Simulation summary

Within PBE+U, Pb5ZrCr4O15 (space group Cmm2) is found to have a lattice constant a of 5.585 Å, a lattice constant b of 27.90 Å and a lattice constant c of 4.238 Å.